Computed values

FeVOF$_5$ [P2$_1$, monoclinic] by PBE → maximum local moment m$_{max}$ 3.67 μB, spontaneous magnetization 0.41 T, magnitude of the spin polarisation P at the Fermi energy 100 %, energy of the lowest non-ferromagnetic order relative to the ferromagnetic state 44.5 meV per magnetic atom
GdScRh$_2$ [P4/mmm, tetragonal] by PBE → maximum local moment m$_{max}$ 6.89 μB, spontaneous magnetization 0.00 T, magnitude of the spin polarisation P at the Fermi energy 0.0 %, energy of the lowest non-ferromagnetic order relative to the ferromagnetic state -3 meV per magnetic atom
LiV$_2$Cl$_5$ [C222$_1$, orthorhombic] by r2SCAN+U → maximum local moment m$_{max}$ 2.44 μB, spontaneous magnetization 0.00 T, energy of the lowest non-ferromagnetic order relative to the ferromagnetic state -120 meV per magnetic atom
ScMoF$_6$ [Fm-3m, cubic] by r²SCAN → maximum local moment m$_{max}$ 1.71 μB, spontaneous magnetization 0.00 T, energy of the lowest non-ferromagnetic order relative to the ferromagnetic state -6 meV per magnetic atom
Na$_2$Yb$_2$Bi$_2$F [I4/mmm, tetragonal] by r²SCAN → maximum local moment m$_{max}$ 0.29 μB, spontaneous magnetization 0.00 T, magnitude of the spin polarisation P at the Fermi energy 0.0 %, energy of the lowest non-ferromagnetic order relative to the ferromagnetic state -1 meV per magnetic atom
Cs2LiGdCl6 [Fm-3m] by r2SCAN+rVV10 (remark: the magnetic order is undecided) → maximum local moment m$_{max}$ 6.94 μB, spontaneous magnetization 0.29 T, energy of the lowest non-ferromagnetic order relative to the ferromagnetic state 0.0 meV per magnetic atom
L10 NiPd [P4/mmm, tetragonal] by r²SCAN → maximum local moment m$_{max}$ 0.96 μB, spontaneous magnetization 0.55 T, magnitude of the spin polarisation P at the Fermi energy 80 %, energy of the lowest non-ferromagnetic order relative to the ferromagnetic state 59 meV per magnetic atom
ScAl2CrO6 [R3] by r2SCAN+U → maximum local moment m$_{max}$ 2.42 μB, spontaneous magnetization 0.00 T, energy of the lowest non-ferromagnetic order relative to the ferromagnetic state -43 meV per magnetic atom
GdBiThO2 [Cmce] by r²SCAN → maximum local moment m$_{max}$ 6.88 μB, spontaneous magnetization 0.00 T, energy of the lowest non-ferromagnetic order relative to the ferromagnetic state -4.2 meV per magnetic atom
CrTiO4 [I41/a] by r2SCAN+U → maximum local moment m$_{max}$ 1.82 μB, spontaneous magnetization 0.39 T, magnitude of the spin polarisation P at the Fermi energy 100 %
BaRu$_2$O$_6$ [P-31m, trigonal] by PBE → maximum local moment m$_{max}$ 1.05 μB, spontaneous magnetization 0.00 T, energy of the lowest non-ferromagnetic order relative to the ferromagnetic state -75 meV per magnetic atom
CaFe$_2$Si$_2$ [I4/mmm, tetragonal] by r²SCAN → maximum local moment m$_{max}$ 2.35 μB, spontaneous magnetization 0.00 T, magnitude of the spin polarisation P at the Fermi energy 0.0 %, energy of the lowest non-ferromagnetic order relative to the ferromagnetic state -8 meV per magnetic atom